First-principles data

According to PBEsol, Br2 Cl1 H1 K4 (P2/m) has a low-frequency dielectric constant of 7.0.
According to GLLB-SC, C2 Hg1 N2 Se2 (C2/m) (at 1 GPa) has an effective mass of electrons of 0.73 m0.
According to Stillinger-Weber (force field), Cd7 Hg1 S7 Se1 (R3m) (+2% strain applied along the [0001] axis) has a V/N of 25.5 Å3/atom.
According to PBEsol, Al3 Co4 Pt1 (P4mm) has a magnetic moment per atom of 0.61 μB per atom.
According to r²SCAN, Cd4 Ge1 O8 Si1 (P2/m) (remark: doubtful) has a harmonic average of the effective mass of holes over crystal directions of 2.648 m0.
At the PET-OMAD-S (machine-learned potential) level, Ag1 In1 Sb1 (R3m) shows a formation energy per atom of 0.11 eV/atom.
At the PBEsol level, Hg2 Pb1 Te3 (P-3m1) shows a C33 of 71.67 GPa, a C44 of 23.03 GPa, a Poisson's ratio from the Hill-averaged bulk and shear moduli of 0.344, a polycrystalline longitudinal sound velocity of 2.870 km/s, an aggregate shear-wave velocity V_S of 1.399 km/s and a Debye temperature Θ_D from the average sound velocity of 152.4 K.
At the B3PW91 level, F6 Hg1 Mn1 (C2/m) shows a calculated energy band gap of 4.62 eV.
According to LDA, Sn1 V1 (I4/mmm) has a density of states within about 0.2 eV of the Fermi energy of 0.843 states/eV per atom and a mean carrier speed at the Fermi energy of 2.875 10⁵ m/s.
At the HSE06 level, Mg2ZnHgSSe3 (Pm) shows an effective mass of electrons of 0.15 m0.
According to PET-OMat-S (machine-learned potential), Ag1 Cu1 Nb1 W1 (Pmm2) has a V/N of 16.0 Å3/atom.
According to vdW-DF3-opt2, In2 P1 Sb1 (P-4m2) (at 3 GPa) has a density of states within about 0.2 eV of the Fermi energy of 0.393 states/eV per atom and a mean carrier speed at the Fermi energy of 9.787 10⁵ m/s.
At the OFR2 level, Ge1 Sb1 Ta6 (Pm-3) shows a V/N of 17.5 Å3/atom.
At the r²SCAN level, C4 Hf5 Se1 (R-3m) shows a density of states within about 0.2 eV of the Fermi energy of 0.400 states/eV per atom.
According to HSE06, CeSF (P4/nmm) (+1.5% biaxial strain in the (001) plane) has a magnetic moment per atom of 0.33 μB per atom.
At the PBEsol level, Cr1 Ni2 S4 (P-1) (remark: not the ground state) shows a calculated energy band gap of 0.00 eV.